Computed values

formula & space group & case & method & remark & smallest-magnitude principal value of the ⁵⁵Mn hyperfine tensor [MHz] & principal value of A(⁵⁵Mn) with the second-largest magnitude [MHz] & largest-magnitude principal value of the ⁵⁵Mn hyperfine tensor [MHz] & core contribution to the isotropic hyperfine coupling A_iso(⁵⁵Mn) [MHz] \\
\hline
wurtzite GaN & P63mc & Mn on Ga's site next to interstitial Li, charge +1, spin 2, about C1 symmetry, nucleus: Mn with 4 N at 1.91 to 2.13 Å and 1 Li at 2.35 Å, part of the defect and with the most spin & hybrid DFT (HSE06) & transition-metal guests' couplings missed their lab check; the orbital term is left out, and may be large & -43.4 & -87.4 & -120 & -234 \\